Calculated properties

1. AuZn6Ga2 (Immm): DFT-r2SCAN width of hyperbolic range 0.00 eV, mean interband ε2 from 800 to 2500 nm 46
2. La2MgNi4Ge3 (P-4m2): DFT-r2SCAN mean Bader basin volume (La) 21.1 Å³, mean Bader basin volume (Mg) 6.3 Å³, mean Bader basin volume (Ni) 16.8 Å³, mean Bader basin volume (Ge) 19.6 Å³
3. K5AuP2 (P6_3/mmc): r2SCAN+rVV10 mean Bader basin volume (K) 24.6 Å³, mean Bader basin volume (Au) 35.6 Å³, mean Bader basin volume (P) 46.9 Å³
4. ordered ZrTe1.5Se0.5 (P-3m1): DFT-HSE06 calculated band gap 0.00 eV
5. Ti4Rh3Pd2 (C2/m): DFT-r2SCAN wavelength (dip in reflectance) 620 nm, reflectance (dip in reflectance) 52 %
6. CaCoTeO6 (Cc): r2SCAN+U quadrupole coupling size (Co) 173 MHz, highest NQR line (Co) 37.2 MHz, field gradient Vzz (Te) 6.85 ×10²¹ V/m², field gradient's asymmetry (Te) 0.21
7. La3Mg2Ag3 (P6_3/mcm): DFT-r2SCAN permittivity at 633 nm (ε1) -11, permittivity at 633 nm (ε2) 16
8. C12H12Eu2O16 (P-1): r2SCAN+rVV10 magnetisation 0.33 T